Simulation summary

A C atom (bonded to 3 H and C) of intact adsorbed MeCHO on Cu(111) (clean surface) (at a coverage of 1.14/nm²) was studied in r²SCAN+rVV10, where its length of the C–H bond equals 1.09 Å, its r(C-C) equals 1.48 Å and its vertical distance above the highest heavy atom of the adsorbate-free surface equals 4.4 Å.

A C atom (in C2H5F4W; bonded to 3 H and C) of the adsorbed product of the step O-WF5* + BEt3 → O-WEtF4* + BEt2F (earlier: WF6 binds at O-H and loses F as HF) on α-cristobalite SiO2(101) with 4.9 single silanols per nm² (coverage 0.61 per nm²) was studied in r²SCAN+rVV10 (remark: the product may have lower forms), where its length of the C–H bond equals 1.09 Å, its r(C-C) equals 1.51 Å and its vertical distance above the highest heavy atom of the adsorbate-free surface equals 1.3 Å.

Within r²SCAN+rVV10, a C atom (bonded to 2 H, C and Ru, and to Hf of the surface) of intact adsorbed (2,4-dimethylpentadienyl)(ethylcyclopentadienyl)ruthenium on surface-hydroxylated m-HfO2(-111) (2.3 OH_t and 2.3 OH_br per nm²) (at a coverage of 0.76/nm²) is found to have a length of the C–H bond of 1.08 Å, a r(C-C) of 1.43 Å, a length of the C–Ru bond of 2.15 Å, a length of the C-Hf bond to the substrate of 2.84 Å and a vertical distance above the highest heavy atom of the adsorbate-free surface of 1.0 Å.

A hydrogen–carbon defect pair (H_i–C_O) in monoclinic ZrO2 (P2_1/c) (charge state -1, 4-fold coordinated O site, C1 symmetry) was studied in r²SCAN (remark: the structure may be metastable in r2SCAN), where its bond length r(C–H) in the defect centre equals 1.100 Å and its total magnetic moment (spin contribution) equals 0 Bohr magnetons.

Within r²SCAN+rVV10, a C atom (in C2H5; bonded to 3 H and C) of reacted GaEt3 (split into C4H10Ga (on Co and Si) and C2H5 (on Si)) on pristine CoSi2(111) terminated by a complete Si–Co–Si triple layer (at a coverage of 0.91/nm²) (remark: other products may be lower) is found to have a length of the C–H bond of 1.09 Å, a r(C-C) of 1.52 Å and a vertical distance above the highest heavy atom of the adsorbate-free surface of 2.7 Å.

A C atom (in C8H12Pt; bonded to 2 H and Pt, and to Ru of the surface) of reacted Pt(MeCp)Me3 (split into C8H12Pt (on Al and Ru), CH3 (on Al and Ru) and H (on Ru)) on bare RuAl(110) surface (at a coverage of 1.00/nm²) was studied in r²SCAN+rVV10 (remark: other products may be lower), where its length of the C–H bond equals 1.09 Å, its length of the C–Pt bond equals 1.98 Å, its length of the C-Ru bond to the substrate equals 2.09 Å and its vertical distance above the highest heavy atom of the adsorbate-free surface equals 2.3 Å.

Within r²SCAN+rVV10, a C atom (in C4H9S; bonded to 3 H and C) of reacted BuSH (split into C4H9S (on Ru) and H (on Ru)) on Ru(0001) (clean surface) (at a coverage of 0.99/nm²) (remark: other products may be lower) is found to have a length of the C–H bond of 1.09 Å, a r(C-C) of 1.52 Å and a vertical distance above the highest heavy atom of the adsorbate-free surface of 3.6 Å.

A C atom (bonded to 3 H and C) of intact adsorbed MeCHO on amorphous Si3N4 (NH2: 4.3 nm⁻², NH: 4.3 nm⁻²) (at a coverage of 0.86/nm²) was studied in r²SCAN+rVV10 (remark: one small patch, and a learned potential made the glass; the surface is metastable, as it has a lower form; at best metastable, as a reacted form is lower), where its length of the C–H bond equals 1.09 Å, its r(C-C) equals 1.51 Å and its vertical distance above the highest heavy atom of the adsorbate-free surface equals 0.6 Å.

A C atom (in C2H6Ga; bonded to 3 H and Ga; one of 2 alike) of the adsorbed product of the step O-H* + GaMe3 → O-GaMe2* + CH4 on hydroxylated α-Al2O3(0001) surface with 15.3 bridging OH groups per nm² (at a coverage of 0.73/nm²) was studied in r²SCAN+rVV10 (remark: the product may have lower forms), where its length of the C–H bond equals 1.09 Å, its length of the C–Ga bond equals 2.00 Å and its vertical distance above the highest heavy atom of the adsorbate-free surface equals 2.7 Å.

A C atom (bonded to H and 2 O, and to Si of the surface) of intact adsorbed HCOOH on pristine (010) facet of Pnma NiSi (smallest lattice constant b) (at a coverage of 0.89/nm²) was studied in r²SCAN+rVV10 (remark: the thin slab distorts; the surface is metastable, as it has a lower form), where its length of the C–H bond equals 1.09 Å, its smallest bond length d(C–O) equals 1.39 Å, its longest C–O bond length equals 1.47 Å, its length of the C-Si bond to the substrate equals 1.98 Å and its vertical distance above the highest heavy atom of the adsorbate-free surface equals 1.7 Å.

Within r²SCAN+rVV10, a C atom (in CH3O3S; bonded to 3 H and S) of reacted MeSO3H (split into CH3O3S (on Mo) and H (on O)) on half-monolayer (2×1) phase of O in triply coordinated sites on Mo(110) (at a coverage of 0.89/nm²) (remark: other products may be lower) is found to have a length of the C–H bond of 1.09 Å, a length of the C–S bond of 1.75 Å and a vertical distance above the highest heavy atom of the adsorbate-free surface of 2.8 Å.

Within r²SCAN+rVV10, a C atom (bonded to H and 2 C, and to Co of the surface; C-C 1.43 to 1.44 Å, C-surface Co 2.39 Å) of intact adsorbed aniline on bare Co(0001) (coverage 1.19 per nm²) is found to have a length of the C–H bond of 1.09 Å and a vertical distance above the highest heavy atom of the adsorbate-free surface of 2.0 Å.

A C atom (in C6H15O3Si; bonded to H, O and C, and to Si of the surface) of reacted Si(OEt)4 (split into C6H15O3Si (on Si) and C2H5O (on Si)) on bare (100)-oriented silicon surface with asymmetric dimers in a primitive (2×2) pattern (at a coverage of 0.85/nm²) was studied in r²SCAN+rVV10 (remark: other products may be lower), where its length of the C–H bond equals 1.09 Å, its length of the C–O bond equals 1.45 Å, its r(C-C) equals 1.52 Å, its length of the C-Si bond to the substrate equals 1.95 Å and its vertical distance above the highest heavy atom of the adsorbate-free surface equals 1.5 Å.

A C atom (bonded to 3 H and C; one of 3 alike) of intact adsorbed tBuNH2 on bare NiAl(110) (coverage 1.08 per nm²) was studied in r²SCAN+rVV10, where its length of the C–H bond equals 1.09 Å, its r(C-C) equals 1.52 Å and its vertical distance above the highest heavy atom of the adsorbate-free surface equals 3.4 Å.

A C atom (in C2H5; bonded to 2 H and C, and to Ga of the surface) of reacted AlEt3 (split into C4H10Al (on O) and C2H5 (on Ga)) on clean amorphous InGaZnO4 surface (at a coverage of 0.86/nm²) was studied in r²SCAN+rVV10 (remark: one small patch, and a learned potential made the glass; other products may be lower), where its length of the C–H bond equals 1.09 Å, its r(C-C) equals 1.53 Å, its length of the C-Ga bond to the substrate equals 1.95 Å and its vertical distance above the highest heavy atom of the adsorbate-free surface equals 0.7 Å.

Within r²SCAN+rVV10, a C atom (bonded to 2 H and 2 C) of intact adsorbed EtCOOH on bare Rh(111) (coverage 1.01 per nm²) is found to have a length of the C–H bond of 1.09 Å, a shortest C-C bond distance of 1.50 Å, a maximum C–C bond length of 1.52 Å and a vertical distance above the highest heavy atom of the adsorbate-free surface of 4.5 Å.

A C atom (bonded to H and 2 C; one of 4 alike) of intact adsorbed benzotriazole on pristine C54 TiSi2(001) (at a coverage of 0.64/nm²) was studied in r²SCAN+rVV10 (remark: the thin slab distorts; the surface is metastable, as it has a lower form), where its length of the C–H bond equals 1.08 Å, its shortest C-C bond distance equals 1.39 Å, its maximum C–C bond length equals 1.40 Å and its vertical distance above the highest heavy atom of the adsorbate-free surface equals 4.0 Å.

Within r²SCAN+rVV10, a C atom (in C9H15Pt; bonded to 2 H and C, and to Ir of the surface) of the adsorbed product of the step Pt(MeCp)Me3 → C9H15Pt* + H* (Pt(MeCp)Me3 dissociates at a C-H bond of the ring's methyl) on Ir(111), with a quarter layer of O in fcc hollows (2×2) (coverage 0.98 per nm²) (remark: the product may have lower forms) is found to have a length of the C–H bond of 1.09 Å, a r(C-C) of 1.47 Å, a length of the C-Ir bond to the substrate of 2.14 Å and a vertical distance above the highest heavy atom of the adsorbate-free surface of 1.1 Å.

A C atom (bonded to 2 H, O and C) of intact adsorbed EtOH on Al(111) (clean surface) (at a coverage of 0.91/nm²) was studied in r²SCAN+rVV10, where its length of the C–H bond equals 1.09 Å, its length of the C–O bond equals 1.46 Å, its r(C-C) equals 1.51 Å and its vertical distance above the highest heavy atom of the adsorbate-free surface equals 3.3 Å.

Within r²SCAN+rVV10, a C atom (bonded to 3 H and C; one of 9 alike) of gaseous tris(tert-butoxy)(hydroxy)silane (Si(OH)(OtBu)3) (molecule in vacuo) is found to have a length of the C–H bond of 1.09 Å and a r(C-C) of 1.52 Å.

A C atom (bonded to 3 H and Ga; one of 3 alike) of gaseous trimethylgallium (GaMe3) (isolated molecule) was studied in r²SCAN+rVV10, where its length of the C–H bond equals 1.09 Å and its length of the C–Ga bond equals 1.96 Å.

Within r²SCAN+rVV10, a C atom (bonded to 3 H and Si; one of 3 alike) of gaseous fluorotrimethylsilane (SiMe3F) (isolated molecule) is found to have a length of the C–H bond of 1.09 Å and a length of the C–Si bond of 1.86 Å.

Within r²SCAN+rVV10, a C atom (bonded to 2 H and 2 C) of gaseous ethylbenzene (PhEt) (molecule in vacuo) is found to have a length of the C–H bond of 1.09 Å, a shortest C-C bond distance of 1.50 Å and a maximum C–C bond length of 1.53 Å.

Within r²SCAN+rVV10, a C atom (in C2H5S; bonded to 2 H, C and S) of reacted EtSH (split into C2H5S (on Ta) and H (on Ta)) on Ta(110) (clean surface) (at a coverage of 0.81/nm²) (remark: other products may be lower) is found to have a length of the C–H bond of 1.09 Å, a r(C-C) of 1.51 Å, a length of the C–S bond of 1.85 Å and a vertical distance above the highest heavy atom of the adsorbate-free surface of 3.4 Å.